At the DFT-PBEsol level, a sheet of PbSe (both in-plane lattice constants changed by +2%) shows a hole eff. mass (directional harmonic avg.) of 0.135 mₑ, a ΔE vs. the undeformed cell of 8.864 meV per atom and an average in-plane stress (tensile positive) of 1.490 N/m.